Simulation summary

Compound	System	Theory	Remark	Result
Ge:Cd (Fd-3m, 3.12 at.% substitutional, N_Cd = 1.4×10²¹ cm⁻³)	periodic array of neutral dopants, at the undoped r2SCAN lattice, conduction band edge taken at L	r2SCAN meta-GGA	the same calculation in HSE06 missed its lab check	Δm*_opt/m*_opt due to SOC (undoped host, rigid bands, same p) 7 %
F-43m phase of BAs with Ge-for-B substitution at 6.25% of the B positions (doping level 2.3×10²¹ cm⁻³)	periodic dopants in the neutral charge state, lattice vectors of the r2SCAN-relaxed undoped host	r2SCAN meta-GGA	the same calculation in HSE06 missed its lab check	SOC-induced change in the optical effective mass (undoped host, rigid-band approximation, same electron concentration) 0.0 %
W-doped Zn₂SnO₄ (P₄₁₂₂) with 3.12% of the Zn sites substituted (7.7×10²⁰ cm⁻³)	neutral periodic dopants (6 O neighbours), undoped r2SCAN lattice, 2 site symmetry	r2SCAN meta-GGA	the same calculation in HSE06 missed its lab check	SOC-induced change in the optical effective mass (undoped host, rigid-band approximation, same electron concentration) 0.0 %
F-43m phase of GaSb with Si-for-Ga substitution at 6.25% of the Ga positions (doping level 1.1×10²¹ cm⁻³)	neutral dopants in a periodic supercell, undoped r2SCAN+rVV10 lattice parameters	r2SCAN meta-GGA	the same calculation in HSE06 missed its lab check	SOC-induced change in the optical effective mass (undoped host, rigid-band approximation, same electron concentration) 2 %
ZnO (space group P63mc) with 1.39% V occupancy of the Zn sites (5.9×10²⁰ V atoms per cm³)	periodic dopants in the neutral charge state, lattice vectors of the r2SCAN-relaxed undoped host	r2SCAN meta-GGA	the same calculation in HSE06 missed its lab check	SOC-induced change in the optical effective mass (undoped host, rigid-band approximation, same electron concentration) 0.0 %
antimony-doped diamond (Fd-3m, 1.56% of C sites substituted, 2.8×10²¹ cm⁻³)	periodic dopants in the neutral charge state, lattice vectors of the r2SCAN-relaxed undoped host	r2SCAN meta-GGA	the same calculation in HSE06 missed its lab check	SOC-induced change in the optical effective mass (undoped host, rigid-band approximation, same electron concentration) 0.0 %
Mg-substituted AlP (F-43m, 1.56% Mg occupancy on the Al site, 3.8×10²⁰ cm⁻³)	periodic dopants in the neutral charge state, lattice vectors of the r2SCAN-relaxed undoped host	r2SCAN meta-GGA	the same calculation in HSE06 missed its lab check	Δm*_opt/m*_opt due to SOC (undoped host, rigid bands, same p) 8 %